When Mg$_3$TeO$_6$ (No. 148) is calculated with HSE06, the calculated E$_g$ is 5.23 eV.

When Ti$_4$GeN$_3$ (No. 194) (wavelength: 633, thickness: 10) is calculated with PBEsol, for the best-conducting or the mean polarisation (remark: above a zero of ε1 at 0.70 eV that is too damped to count), the energy ħω_pl of the lowest plasma resonance (highest-conductivity or mean polarisation) is 15.31 eV.

We ran GW (G₀W₀@r2SCAN) on InVO$_4$-III (start: r²SCAN) and found that its calculated E$_g$ is 5.37 eV.

We ran HSE06, of the electrons alone, at long wavelengths on Pb$_3$V$_2$O$_8$ (No. 5) and found that its birefringence is 0.135 and its refr. index is 2.103.

We ran r2SCAN, for the best-conducting or the mean polarisation on CsCl-type CaCd (remark: above a zero of ε1 at 1.94 eV that is too damped to count) and found that its energy ħω_pl of the lowest plasma resonance (highest-conductivity or mean polarisation) is 8.65 eV.

When the (1 0 1) Na$_2$Ga$_2$GeS$_6$ surface (No. 43) is calculated with r2SCAN, the surface energy per unit area is 0.39 J/m^2.

We ran r2SCAN on La$_2$Pt$_2$O$_7$ (No. 227) and found that its magnetic moment per atom is 0.00 Bohr magnetons per atom.

When PdSeS (No. 19) is calculated with r2SCAN+rVV10, the bulk modulus K is 49 GPa.

When Nb$_5$Si$_4$ (No. 92) is calculated with r2SCAN, the bulk modulus K is 195 GPa.

We ran an optimally tuned hybrid (PBE-based, with a spin-orbit correction) on Ba$_2$OTe (No. 129) and found that its min. direct gap minus E$_g$ (optimally tuned hybrid DFT) is 0.00 eV.

When LuWN$_2$ (No. 62) is calculated with r2SCAN+rVV10, the modulus of rigidity is 178 GPa and the E-modulus is 437 GPa.

When La3FeO6 (Cmc21) is calculated with r2SCAN (remark: without scattering by spins), the r2SCAN-BTE κ$_l$ ∥ a at 300 K is 2.95 W/mK, the b-axis lattice thermal conductivity at 300 K from the Boltzmann transport equation with r2SCAN is 2.47 W/mK, the c-axis lattice thermal conductivity at 300 K from the Boltzmann transport equation with r2SCAN is 3.99 W/mK, the lattice contribution to the thermal conductivity at 300 K (directional average, single isotope per element, r2SCAN + BTE) is 3.14 W/mK and the LTC in the direction of easiest heat flow at 300 K from the phonon Boltzmann equation at the r2SCAN level is 3.99 W/mK.

When AgHgSI (P212121) is calculated with HSE06, the magnetic moment per atom is 0.00 Bohr magnetons per atom.

We ran r2SCAN+rVV10 on the (3 1 $\bar{1}$) Y$_3$Te$_2$S$_2$ surface (No. 12) and found that its surface energy per unit area is 0.55 J/m^2.

When ScInTe$_3$ (No. 160) is calculated with r2SCAN+rVV10, the calculated E$_g$ is 0.83 eV.

When Ti$_3$GaN (No. 63) is calculated with r2SCAN, the modulus of rigidity is 114 GPa and the E-modulus is 279 GPa.

We ran Boltzmann equation in the hybrid HSE06 on AgIn$_5$Se$_8$ (No. 111) (temperature: 300) and found that its orientationally averaged κ$_{ph}$ at T = 300 K from the BTE with HSE06 force constants is 2.53 W/mK, its phonon thermal conductivity κ$_{ph}$ in the direction where it is lowest, from the Boltzmann equation with HSE06 at 300 K is 1.47 W/mK, its ratio of maximum to minimum directional lattice thermal conductivity at 300 K from the Boltzmann transport equation with HSE06 is 2.08, its average phonon broadening relative to mode frequency at 300 K from the BTE with the HSE06 hybrid functional is 1.92 % and its relative coherence contribution to the lattice thermal conductivity at 300 K (BTE, HSE06) is 4.04 %.

We ran r2SCANh on BaCd$_2$O$_3$ (No. 44) and found that its magnetic moment per atom is 0.00 Bohr magnetons per atom.

We ran r2SCAN on Rh$_2$O$_3$ (No. 60) and found that its mass density is 8.31 g/cm3, its energy above the lowest-energy combination of other phases is -33 meV per atom and its E$_{coh}$ per atom is 4.77 eV per atom. Experimentally, it has a density of 8.35 g/cm³ (high-pressure orthorhombic, X-ray density).

When TbFeO3 (R-3) is calculated with r2SCAN+U (remark: 4f moments left out), the maximum magnetic moment on an individual atom is 3.99 μ_B, the saturation magnetization is 0.00 T and the E(lowest non-FM order) − E(FM) is -16 meV per magnetic atom. When TbFeO3 (Pnma) is measured, the ordered moment is 8.6 μB (for Tb, 1.5 K, total of two non-collinear modes, neutron diffraction). When TbFeO3 (orthoferrite, Pnma) is measured, the saturation magnetisation is 0.0137 T (weak net moment of canted antiferromagnet).

When TaAl (No. 65) is calculated with r2SCAN, the rms Fermi velocity is 7.16 10⁵ m/s, the ω$_p$ (E ∥ a) is 4.42 eV, the plasma frequency ω$_p$ along b is 5.02 eV and the c-axis plasma frequency is 6.16 eV.

When MgTaIr$_2$ (No. 139) is calculated with r2SCAN, the bulk modulus K is 241 GPa.

When the (0 1 0) Ca$_2$NdNbO$_6$ surface (No. 7) is calculated with r2SCAN (remark: 4f levels left out), the ionization potential (IP) is 5.87 eV.

We ran r2SCAN on MnPt12In3 (Im-3m) and found that its magnetic moment per atom is 0.31 Bohr magnetons per atom.